DFT results

Compound & Symmetry & Case & Functional & Result \\
\hline
KCaBrI2 (010) & P21/m, no. 11 & 9.1 Å thin film & DFT (LDA) & calculated band-gap energy 3.88 eV \\
Ge5Si & C2/m, no. 12 & As_Si center, 1-in-6 replacement & DFT (r2SCAN) & a 13.26 Å; b 4.000 Å; c-axis length 11.30 Å; avg. dopant–NN distance (4 neighbors) 2.511 Å; ΔV_atom/V_atom 1.397 % \\